{"compound": "trigonal LiTlHfCl₆", "space_group": "P-31c, no. 163", "method": "r2SCAN+rVV10", "energy above hull [meV/atom]": 35, "cohesive energy [eV/atom]": 4.03, "density [g/cm³]": 3.99, "formation energy with spin-orbit coupling [eV/atom]": -1.951}
{"compound": "hexagonal Y₃Rh₂IrSn₃", "space_group": "P-62m, no. 189", "method": "DFT-r2SCAN", "field gradient Vzz (Y) [×10²¹ V/m²]": -1.74, "field gradient's asymmetry (Y)": 0.41, "field gradient Vzz (Rh) [×10²¹ V/m²]": 15.9, "field gradient's asymmetry (Rh)": 0.00, "field gradient Vzz (Sn) [×10²¹ V/m²]": 3.33, "field gradient's asymmetry (Sn)": 0.42}
{"compound": "monoclinic Ca₂Au₂Zn₃", "space_group": "C2/m, no. 12", "method": "DFT-r2SCAN", "bulk modulus [GPa]": 65}
{"compound": "orthorhombic Sr₃IrZn", "space_group": "Pmmn, no. 59", "method": "DFT-r2SCAN", "interband ε2 (0.5 eV)": 31, "interband ε2 (0.75 eV)": 21, "interband ε2 (1 eV)": 23, "interband ε2 (1.25 eV)": 17, "interband ε2 (1.5 eV)": 12, "interband ε2 (2 eV)": 11}
{"compound": "C6H10N3O6PZn", "space_group": "P-1", "method": "r2SCAN+rVV10", "energy above hull [meV/atom]": 120, "cohesive energy [eV/atom]": 4.71, "density [g/cm³]": 2.10}
{"compound": "tetragonal La₂MgPd₄Sb₃", "space_group": "P-4m2, no. 115", "method": "DFT-r2SCAN", "resistivity times mean free path along worst axis [×10⁻¹⁶ Ω m²]": 32.4}
{"compound": "SbOCl", "space_group": "P21/c", "method": "DFT-r2SCAN", "formation energy [eV per atom]": -1.29, "observed": "formation enthalpy -374 kJ/mol, or -1.29 eV/atom (monoclinic)"}
{"compound": "orthorhombic Ca₆CuAg₅", "space_group": "Cmmm, no. 65", "method": "DFT-r2SCAN", "mean Bader charge (Ca) [e]": 1.33, "mean Bader charge (Cu) [e]": -1.32, "mean Bader charge (Ag) [e]": -1.33}
{"compound": "orthorhombic Y₆Pd₂Au", "space_group": "Immm, no. 71", "method": "DFT-r2SCAN", "permittivity at 633 nm (ε1)": -4.6, "permittivity at 633 nm (ε2)": 20}
{"compound": "monoclinic Sr₂InBiAs", "space_group": "P2₁/m, no. 11", "method": "r2SCAN+rVV10", "interband ε2 (3 eV)": 9.3, "interband ε2 (5 eV)": 6.8}
{"compound": "hexagonal ordered Ba₀.₅Sr₀.₅As", "space_group": "P-62m, no. 189", "method": "r2SCAN+rVV10", "field gradient Vzz (Ba) [×10²¹ V/m²]": -4.64, "field gradient's asymmetry (Ba)": 0.15, "quadrupole coupling size (Ba) [MHz]": 26.5, "highest NQR line (Ba) [MHz]": 13.3, "field gradient Vzz (Sr) [×10²¹ V/m²]": -1.97, "field gradient's asymmetry (Sr)": 0.48}
{"compound": "tetragonal SrPdPtGe₂", "space_group": "P4/nmm, no. 129", "method": "DFT-r2SCAN", "mean Bader charge (Sr) [e]": 1.42, "mean Bader charge (Pd) [e]": -0.58, "mean Bader charge (Pt) [e]": -1.21, "mean Bader charge (Ge) [e]": 0.19}
{"compound": "monoclinic PuVF₆", "space_group": "C2/m, no. 12", "method": "r2SCAN+U", "magnetic moment [μB per atom]": 0.88}
{"compound": "KAcSnBr6", "space_group": "P42nm", "method": "r2SCAN+rVV10", "volume [Å³ per atom]": 39.7}
{"compound": "orthorhombic La₃Ag₉Au₂", "space_group": "Immm, no. 71", "method": "DFT-r2SCAN", "states at the Fermi level per eV per atom of its element (La 5d)": 1.08, "states at the Fermi level per eV per atom of its element (La 4f)": 0.14, "states at the Fermi level per eV per atom of its element (Ag 4d)": 0.041, "states at the Fermi level per eV per atom of its element (Au 5d)": 0.061}
{"compound": "triclinic C₁₂H₂₆Cl₂N₆O₁₂Pd", "space_group": "P-1, no. 2", "method": "r2SCAN+rVV10", "field gradient Vzz (Cl) [×10²¹ V/m²]": 0.50, "field gradient's asymmetry (Cl)": 0.90, "quadrupole coupling size (Cl) [MHz]": 0.980, "highest NQR line (Cl) [MHz]": 0.552}
{"compound": "trigonal Cs₃Bi₂Br₆Cl₃", "space_group": "P-3m1, no. 164", "method": "r2SCAN+rVV10", "electron effective mass [electron masses]": 0.44}
{"compound": "Mn3Co5", "space_group": "Cmmm", "method": "DFT-r2SCAN", "colour CIELAB (L*)": 78, "colour CIELAB (a*)": 8, "colour CIELAB (b*)": 3, "colour CIELAB (C*)": 8}
{"compound": "monoclinic La₇NiRh₄", "space_group": "Cm, no. 8", "method": "DFT-r2SCAN", "electrons per atom (filled shells, La 5d)": 2.1, "band centre from the Fermi level (filled shells, La 5d) [eV]": -2.04, "electrons per atom (filled shells, La 4f)": 0.2, "band centre from the Fermi level (filled shells, La 4f) [eV]": -1.98, "electrons per atom (filled shells, Ni 3d)": 8.9, "band centre from the Fermi level (filled shells, Ni 3d) [eV]": -2.10}
{"compound": "monoclinic Zr₄Co₂In₃Sn₂", "space_group": "P2/m, no. 10", "method": "DFT-r2SCAN", "plasma frequency [eV]": 2.49, "rms Fermi velocity [×10⁵ m/s]": 3.26, "resistivity times mean free path [×10⁻¹⁶ Ω m²]": 27.6, "lowest plasma frequency [eV]": 2.00, "highest plasma frequency [eV]": 3.07, "resistivity times mean free path along best axis [×10⁻¹⁶ Ω m²]": 18.1}
{"compound": "Ba4LaIr3O12", "space_group": "C2/m", "method": "DFT-r2SCAN", "elastic constant (C44) [GPa]": 26.8, "elastic constant (C55) [GPa]": 35.2, "elastic constant (C66) [GPa]": 33.7, "elastic constant (C15) [GPa]": 19.8, "elastic constant (C25) [GPa]": -0.9, "elastic constant (C35) [GPa]": -8.9}
{"compound": "ZnCoPu2O8", "space_group": "Cmmm", "method": "r2SCAN+U", "electrons per atom (filled shells, Pu 5f)": 4.7, "band centre from the valence band top (filled shells, Pu 5f) [eV]": -2.12, "electrons per atom (filled shells, O 2p)": 4.6, "band centre from the valence band top (filled shells, O 2p) [eV]": -3.04}
{"compound": "CuGaCOCl4", "space_group": "P-1", "method": "r2SCAN+rVV10", "computed band gap [eV]": 3.74}
{"compound": "orthorhombic RaLuCuSe₃", "space_group": "Cmcm, no. 63", "method": "r2SCAN+rVV10", "mean Bader basin volume (Ra) [Å³]": 29.8, "mean Bader basin volume (Lu) [Å³]": 14.3, "mean Bader basin volume (Cu) [Å³]": 14.3, "mean Bader basin volume (Se) [Å³]": 31.7}